Simulation summary

CuInSb2Se5 (Cmc21) by r2SCAN+rVV10 => centre of gravity of the occupied Sb 5s states with respect to the top of the valence band -8.94 eV, antimony 5p occupation number per atom 2.5, selenium 4p occupation number per atom 4.5, centre of gravity of the occupied Se 4p states with respect to the top of the valence band -3.17 eV
Cu2HgSiTe2Se2 (C2) by r2SCAN+rVV10 => centre of gravity of the occupied Te 5s states with respect to the top of the valence band -11.89 eV, tellurium 5p occupation number per atom 4.5, centre of gravity of the occupied Te 5p states with respect to the top of the valence band -3.37 eV, selenium 4p occupation number per atom 4.7, centre of gravity of the occupied Se 4p states with respect to the top of the valence band -3.96 eV
ordered AgBSe1.5S0.5 (C2) by DFT-r2SCAN => centre of gravity of the occupied S 3p states with respect to the top of the valence band -4.17 eV
K3InBr6 (P21/c) by r2SCAN+rVV10 => centre of gravity of the occupied Br 4p states with respect to the top of the valence band -0.87 eV
CsSnI3 (P4/mbm) by r2SCAN+rVV10 => centre of gravity of the occupied I 5p states with respect to the top of the valence band -2.97 eV
Rb5AsSe4Cl2 (Amm2) by r2SCAN+rVV10 => centre of gravity of the occupied Se 4p states with respect to the top of the valence band -1.34 eV, chlorine 3p occupation number per atom 5.8, centre of gravity of the occupied Cl 3p states with respect to the top of the valence band -2.60 eV
NaHgNpBr6 (P312) by r2SCAN+U => centre of gravity of the occupied Br 4p states with respect to the top of the valence band -2.30 eV
KTlMnBr4 (P21/m) by r2SCAN+U+rVV10 => centre of gravity of the occupied Mn 3d states with respect to the top of the valence band -2.81 eV, bromine 4p occupation number per atom 5.6, centre of gravity of the occupied Br 4p states with respect to the top of the valence band -1.49 eV
TlMn2InCl6 (C2/c) by r2SCAN+U+rVV10 => centre of gravity of the occupied In 5s states with respect to the top of the valence band -1.87 eV, indium 5p occupation number per atom 0.8, chlorine 3p occupation number per atom 5.6, centre of gravity of the occupied Cl 3p states with respect to the top of the valence band -2.92 eV
LaPoCl (P4/nmm) by r2SCAN+rVV10 => centre of gravity of the occupied Cl 3p states with respect to the top of the valence band -4.80 eV
Li2CdGeCl6 (R3) by DFT-r2SCAN => centre of gravity of the occupied Cl 3p states with respect to the top of the valence band -2.30 eV
BaHfSe2S (P4/mmm) by r2SCAN+rVV10 => centre of gravity of the occupied S 3p states with respect to the top of the valence band -2.61 eV
Rb2HgU3Se8 (P1) by r2SCAN+rVV10 => centre of gravity of the occupied U 5f states with respect to the top of the valence band -1.07 eV, selenium 4p occupation number per atom 4.4, centre of gravity of the occupied Se 4p states with respect to the top of the valence band -2.23 eV
VSbSe4 (C2/m) by r2SCAN+rVV10 => centre of gravity of the occupied Se 4p states with respect to the top of the valence band -2.58 eV
LaHTe (P-6m2) by DFT-r2SCAN => centre of gravity of the occupied Te 5s states with respect to the top of the valence band -9.71 eV, tellurium 5p occupation number per atom 4.5, centre of gravity of the occupied Te 5p states with respect to the top of the valence band -1.29 eV
Na3Tl3MnCl8 (R-3m) by r2SCAN+U+rVV10 => centre of gravity of the occupied Cl 3p states with respect to the top of the valence band -1.93 eV